Computed values

Q: What does r²SCAN give for Ta$_2$VFe$_5$B$_2$ in P4/mbm, No. 127?
A: The mean Bader charge on tantalum atoms is 1.31 e, the mean Bader charge on vanadium atoms is 0.94 e, the mean Bader charge on iron atoms is -0.40 e and the mean Bader charge on boron atoms is -0.78 e.

Q: What does r²SCAN+rVV10 give for PtRhTe$_4$ in P2/m, No. 10?
A: The mean Bader charge on platinum atoms is -0.46 e, the mean Bader charge on rhodium atoms is -0.20 e and the mean Bader charge on tellurium atoms is 0.17 e.

Q: What does r²SCAN give for Zr5Ge2Te in I4/mcm?
A: The mean Bader charge on zirconium atoms is 1.02 e, the mean Bader charge on germanium atoms is -1.70 e and the mean Bader charge on tellurium atoms is -1.70 e.

Task: estimate the r²SCAN result for MgTaNbO$_6$ in P-31c, No. 163.
Answer: mean Bader charge on magnesium atoms 1.79 e, mean Bader charge on tantalum atoms 2.99 e, mean Bader charge on niobium atoms 2.86 e and mean Bader charge on oxygen atoms -1.27 e

Q: What does r²SCAN give for Mg$_3$TiPt$_4$ in Pmma, No. 51?
A: The mean Bader charge on magnesium atoms is 1.62 e, the mean Bader charge on titanium atoms is 1.60 e and the mean Bader charge on platinum atoms is -1.62 e.

Q: What does r²SCAN give for LaCoPdGe$_2$ in I-4m2, No. 119?
A: The mean Bader charge on lanthanum atoms is 1.56 e, the mean Bader charge on cobalt atoms is -0.02 e, the mean Bader charge on palladium atoms is -0.72 e and the mean Bader charge on germanium atoms is -0.41 e.

Task: estimate the r²SCAN result for cesium tetrafluoroantimonate in Pbam, No. 55.
Answer: mean Bader charge on cesium atoms 0.94 e, mean Bader charge on antimony atoms 2.19 e and mean Bader charge on fluorine atoms -0.78 e

Q: What does r²SCAN give for terbium disulfide in P4/nmm, No. 129?
A: The mean Bader charge on terbium atoms is 1.95 e and the mean Bader charge on sulfur atoms is -0.97 e.

Q: What does r²SCAN give for Th$_2$Mn$_2$Ge$_2$C in C2/m, No. 12?
A: The mean Bader charge on thorium atoms is 1.78 e, the mean Bader charge on manganese atoms is 0.49 e, the mean Bader charge on germanium atoms is -1.35 e and the mean Bader charge on carbon atoms is -1.85 e.

Task: estimate the r²SCAN result for AgPdO$_2$ in I4$_1$22, No. 98.
Answer: mean Bader charge on silver atoms 0.92 e, mean Bader charge on palladium atoms 0.91 e and mean Bader charge on oxygen atoms -0.91 e

Task: estimate the r²SCAN result for Ru3Rh5 in Pmm2.
Answer: mean Bader charge on ruthenium atoms 0.11 e and mean Bader charge on rhodium atoms -0.06 e

Q: What does r²SCAN+U give for Cr2SiO4 in Fddd?
A: The mean Bader charge on chromium atoms is 1.45 e, the mean Bader charge on silicon atoms is 3.31 e and the mean Bader charge on oxygen atoms is -1.56 e.